Simulation summary

Within PET-OMat-S (machine-learned potential), Fe4CoPd3B4 (space group Amm2, #38) is found to have a cell volume per atom of 10.3 Å³/atom.
C11b niobium disilicide (+2.25% shear, axes [100] and [001]) was studied in r2SCAN+SOC, where its calculated VBM–CBM gap equals 0.00 eV. Experimentally, unstrained NbSi2 (phase not stated) has a band gap of 0 eV (metallic, no gap).
Within PBEsol+DMFT, Ir5Pd (space group P4/mmm, #123) is found to have a largest long-lived d-shell local moment in the paramagnetic state of 0.045 Bohr magnetons, a largest instantaneous d-shell moment m_inst of 0.793 Bohr magnetons and a quasiparticle mass enhancement of 1.013.
CBr2Se4 (space group Pna21) (-0.75% uniaxial strain along [010]) was studied in HSE06+D3, where its maximum first-shell bond length around carbon equals 1.849 angstrom and its average strain perpendicular to the loading direction equals 0.168 %.